DFT results

At the r2SCAN level, CuLu₃GeS₇ [P6₃] (at p = 5 GPa) shows an average volume per atom of 18.5 Å³/atom.
At the PET-OMAD-S (machine-learned potential) level, Pt5AlGe [P4/mmm] (on the lattice of Pt5InGe) shows a B0 of 165 GPa.
At the PBEsol+DMFT level, Ir₂FeCr [P2/m] shows a largest local d moment surviving at long times in the paramagnet of 0.644 μ_B, a largest instantaneous d-shell moment m_inst of 2.023 μ_B and a mass enhancement factor of 1.471.
At the r2SCAN+D3(BJ) level, W₃NbS₃Se₅ [P3m1] ((0001)-plane biaxial strain: -1%) shows a DOS within ~0.4 eV of EF of 0.251 states/eV per atom, an E_strain of 3.424 meV/atom and a ⟨σ∥⟩ (tension positive) of -2.612 GPa.
At the WC level, C15 TaCo2 [Fd-3m] shows a magnetic moment per atom of 0.21 Bohr magnetons per atom.
At the PBEsol level, AlInHg₂Cl₄ [Cm] shows a ΔHf of -0.96 eV per atom.
According to HSE12, Pb6SiS8 [F-43m] has a calculated lowest direct band-gap energy E_dir of 3.089 eV.
At the r2SCAN level, Au₃CuNi₂Pt₆Ir₄ [P1] (in the Co₄Pt₆Ni₂CuAu₃ lattice) shows a DOS within ~0.4 eV of EF of 1.014 states/eV per atom.
At the AFQMC level, RbIBr₂ [R3̄m] shows an E_coh of 2.240 eV per atom.
According to r2SCAN, Ni₂Ce₃B₂N₃ [I4/mmm] ((001)-plane biaxial strain: +1%) has a DOS within ~0.2 eV of EF of 1.022 states/eV per atom, an E_strain of 2.900 meV/atom and a ⟨σ∥⟩ (tension positive) of 3.246 GPa.
At the HSE06 level, Nb₂FePb₃O₉ [P3̄m1] (in the Ba₃FeNb₂O₉ lattice) shows a largest atomic spin magnetic moment of 3.631 μ_B.
At the HSE06 level, In₂CaGeCl₆ [R3] shows an average volume per atom of 29.9 Å³/atom.